Computed values

A C atom (in a molecule with no bond to the surface; bonded to 3 F and C) of intact adsorbed CF3COOH on amorphous SiO2 surface with Si-CH3 species at an areal density of 4.1 nm⁻² (coverage 0.69 × 10¹⁴ cm⁻²) was studied in r2SCAN on r2SCAN+rVV10 geometries (remark: one small patch, and a learned potential made the glass), where its ground-state Bader charge of C equals 1.88 e, its final-state partial charge on C from Bader analysis, including the charge of the core hole equals 0.92 e and its core-hole-induced increase in the adsorbate's Bader electron count (overestimates CT) equals 0.07. A C atom (in C6H15O3Si; bonded to 2 H, O and C; one of 3 alike) of reacted Si(OEt)4 (split into C6H15O3Si (on Mo and O) and C2H5O (on Mo)) on Mo(110)-(2×1) with 0.5 ML of O in threefold hollow sites (coverage 0.89 × 10¹⁴ cm⁻²) was studied in r2SCAN on r2SCAN+rVV10 geometries (remark: other products may be lower), where its ground-state Bader charge of C equals 0.50 e and its initial-state C 1s CLS range over like atoms (max − min) equals 0.39 eV. Within r2SCAN on r2SCAN+rVV10 geometries, a C atom (in C7H20NSi, which has no bond to the surface; bonded to 3 H and Si; C-Si 1.85 Å; one of 2 alike) of reacted SiMe3(NEt2) (turned into C7H20NSi (with H from the slab, with no bond to the surface)) on H_fcc/Ru(0001) at θ_H = 1 (coverage 0.99 × 10¹⁴ cm⁻²) (remark: other products may be lower) is found to have a ground-state Bader charge of C of -0.83 e and an initial-state C 1s CLS range over like atoms (max − min) of 0.12 eV. Within r2SCAN on r2SCAN+rVV10 geometries, a C atom (bonded to 3 H and C) of intact adsorbed EtCOOH on clean Si(100)-p(2×2) surface with asymmetric dimers (coverage 0.85 × 10¹⁴ cm⁻²) is found to have a ground-state Bader charge of C of 0.10 e, a final-state partial charge on C from Bader analysis, including the charge of the core hole of -1.09 e and a core-hole-induced increase in the adsorbate's Bader electron count (overestimates CT) of 0.18. Within r2SCAN on r2SCAN+rVV10 geometries, a C atom (bonded to 3 H and C) of intact adsorbed EtOH on bare a-InGaZnO4 (coverage 0.86 × 10¹⁴ cm⁻²) (remark: one small patch, and a learned potential made the glass) is found to have a ground-state Bader charge of C of 0.00 e, a final-state partial charge on C from Bader analysis, including the charge of the core hole of -1.12 e and a core-hole-induced increase in the adsorbate's Bader electron count (overestimates CT) of 0.10. Within r2SCAN on r2SCAN+rVV10 geometries, a C atom (in C6H5CoO; bonded to O and Co, and to 3 Rh of the surface) of the adsorbed product of the step CoCp(CO)2 → Co(C5H5)(CO)* + CO* on pristine rhodium (111) substrate (coverage 1.01 × 10¹⁴ cm⁻²) (remark: the product may have lower forms) is found to have a ground-state Bader charge of C of 0.57 e, a final-state partial charge on C from Bader analysis, including the charge of the core hole of -0.13 e and a core-hole-induced increase in the adsorbate's Bader electron count (overestimates CT) of 1.10. A C atom (in C6H16HfN2; bonded to 3 H and N; one of 2 alike) of the adsorbed product of the step O-H* + O-Hf(NEtMe)3* → (O)2Hf(NEtMe)2* + HNEtMe (earlier: Hf(NEtMe)4 binds at O-H and loses NEtMe as HNEtMe) on OH-terminated m-HfO2(001) (7.6 bridging OH nm⁻²) (coverage 0.95 × 10¹⁴ cm⁻²) was studied in r2SCAN on r2SCAN+rVV10 geometries (remark: the product may have lower forms), where its ground-state Bader charge of C equals 0.37 e, its final-state partial charge on C from Bader analysis, including the charge of the core hole equals -0.77 e, its core-hole-induced increase in the adsorbate's Bader electron count (overestimates CT) equals 0.17 and its initial-state C 1s CLS range over like atoms (max − min) equals 0.08 eV. Within r2SCAN on r2SCAN+rVV10 geometries, a C atom (in C9H24HfN3; bonded to 3 H and C; one of 3 alike) of the adsorbed product of the step O-H* + Hf(NEtMe)4 → O-Hf(NEtMe)3* + HNEtMe on hydroxyl-terminated α-Al2O3(0001) at a bridging OH coverage of 15.3 nm⁻² (coverage 0.73 × 10¹⁴ cm⁻²) (remark: the product may have lower forms) is found to have a ground-state Bader charge of C of -0.01 e, a final-state partial charge on C from Bader analysis, including the charge of the core hole of -1.08 e, a core-hole-induced increase in the adsorbate's Bader electron count (overestimates CT) of 0.09 and an initial-state C 1s CLS range over like atoms (max − min) of 0.14 eV.